Computed values

* MgSeTeZn (R3m): DD-RSH-CAM with spin-orbit coupling calculated smallest vertical gap relative to the band gap Eg, both from DD-RSH-CAM 0.00 eV
* MoO3Y (121) surface (Pnma): r²SCAN+U IP 4.4 eV
* Ga2O10SbSr2Ta (110) surface (P2/c): r²SCAN surface formation energy 1.2 J/m^2
* Bi4Ta2O11 (P-1): r²SCAN theoretical density 9.22 g/cm³, energy relative to the most stable decomposition products -2 meV per atom, E_coh 5.41 eV/atom; vs measured: Bi4Ta2O11 (phase not stated): density 9.306 g/cm³ (from XRD lattice parameters)
* CaS8V4 (F-43m): time-dependent LDA TDDFT principal electron energy-loss peak position 20.9 eV
* monoclinic Gd2MoO6: r²SCAN+U thermal-conductivity-weighted median phonon mean free path Λ50 at 300 K (Boltzmann transport, r2SCAN with Hubbard U) 25.4 nm, four-phonon contribution to the total scattering rate of heat-carrying phonons at 300 K (BTE, r2SCAN+U) 5.0 %
* La11Mg9Co4 (Cmmm), (010) surface: r²SCAN surface formation energy 0.8 J/m^2
* CrO6PdTi (P42nm): HSE06 calculated Eg 1.9 eV
* BaO4Sn3 (R3m): r²SCAN calculated Eg 1.5 eV
* LiSb3Zr2 (P-4m2): Meep, on r²SCAN+rVV10 wire-grid polarizer extinction ratio at 193 nm 18.0 dB, transmittance of the wire-grid polariser at a wavelength of 193 nm 31 %
* GaN2Zr3 (P63/mmc): PBEsol resistivity of a square wire of width 8 nm at 300 K 78.4 micro-ohm cm
* BeCsGdTe3 (Cmcm): r²SCAN net spin moment 0.0 Bohr magnetons per atom
* AgCd2GaTe4 (I-42m): r²SCAN+rVV10 E_f -0.4 eV/atom
* AlH6LiMg (P321): r²SCAN+rVV10 largest principal value of the r2SCAN BTE lattice thermal conductivity tensor at 300 K 12.43 W/m-K
* FeIr (P-6m2): r²SCAN average volume per atom 13 Å³ per atom
* Au11Sr3 (Immm): r²SCAN net spin moment 0.0 Bohr magnetons per atom